First-principles data

| compound | symmetry | method | remark | result | lab value |
|---|---|---|---|---|---|
| monoclinic KO5Pd3 | No. 8 | HSE06+D3 | - | maximum local magnetic moment 0.39 μB; magnetization 0.00 T | - |
| trigonal F3Mn2 | No. 164 | r2SCAN+U | - | maximum local magnetic moment 4.29 μB; magnetization 0.00 T; E(lowest non-FM order) − E(FM) -107 meV per magnetic atom | - |
| tetragonal Al4Mn3Sc2 | No. 139 | r2SCAN | - | maximum local magnetic moment 3.43 μB; magnetization 0.00 T; magnitude of the spin polarisation of the Fermi-level density of states 0.0 %; E(lowest non-FM order) − E(FM) -44 meV per magnetic atom | - |
| tetragonal CrO6TaTi | No. 102 | r2SCAN+U | - | maximum local magnetic moment 2.43 μB; magnetization 0.00 T; E(lowest non-FM order) − E(FM) -3 meV per magnetic atom | - |
| orthorhombic GdPb2Rh | No. 63 | r2SCAN | - | maximum local magnetic moment 7.07 μB; magnetization 0.00 T; magnitude of the spin polarisation of the Fermi-level density of states 0.0 %; E(lowest non-FM order) − E(FM) -7 meV per magnetic atom | - |
| tetragonal As2CaFe2 | No. 139 | r2SCAN+rVV10 | - | maximum local magnetic moment 2.76 μB; magnetization 0.00 T; magnitude of the spin polarisation of the Fermi-level density of states 0.0 %; E(lowest non-FM order) − E(FM) -125 meV per magnetic atom | ordered moment 0.8 μB (for Fe) |
| tetragonal CdCo3Rh4 | No. 123 | r2SCAN | - | maximum local magnetic moment 2.43 μB; magnetization 1.11 T; magnitude of the spin polarisation of the Fermi-level density of states 72 %; E(lowest non-FM order) − E(FM) 213 meV per magnetic atom | - |
| monoclinic KMn2O4 | No. 12 | PBE | - | maximum local magnetic moment 2.65 μB; magnetization 0.04 T; magnitude of the spin polarisation of the Fermi-level density of states 16 %; E(lowest non-FM order) − E(FM) -14 meV per magnetic atom | - |
| CuCo3S4 | I-42m | r2SCAN | - | maximum local magnetic moment 2.15 μB; magnetization 0.17 T; magnitude of the spin polarisation of the Fermi-level density of states 82 %; E(lowest non-FM order) − E(FM) -99.7 meV per magnetic atom | - |
| trigonal F2Mn | No. 162 | PBE | - | maximum local magnetic moment 4.20 μB; magnetization 0.49 T; E(lowest non-FM order) − E(FM) -54 meV per magnetic atom | F2Mn (rutile, P42/mnm): ordered moment 5 μB (for Mn) |
| orthorhombic F4MnZn | No. 30 | r2SCAN+U | - | maximum local magnetic moment 4.22 μB; magnetization 0.00 T; E(lowest non-FM order) − E(FM) -8.4 meV per magnetic atom | - |
| monoclinic Al2Cl8Cu | No. 14 | r2SCAN | the magnetic order is undecided | maximum local magnetic moment 0.58 μB; magnetization 0.04 T | - |
| rhombohedral HfMnO6Pb2 | No. 146 | r2SCAN | - | maximum local magnetic moment 2.45 μB; magnetization 0.00 T; E(lowest non-FM order) − E(FM) -16 meV per magnetic atom | - |
| MnTiSe2 | P-3m1 | r2SCAN | - | maximum local magnetic moment 4.26 μB; magnetization 0.00 T; E(lowest non-FM order) − E(FM) -113 meV per magnetic atom | - |
| orthorhombic BaFe4KP4 | No. 65 | r2SCAN | - | maximum local magnetic moment 2.55 μB; magnetization 0.00 T; magnitude of the spin polarisation of the Fermi-level density of states 0.0 %; E(lowest non-FM order) − E(FM) -191 meV per magnetic atom | - |
| orthorhombic Fe2O8V3 | No. 36 | r2SCAN+U | - | maximum local magnetic moment 3.97 μB; magnetization 0.00 T; E(lowest non-FM order) − E(FM) -39 meV per magnetic atom | - |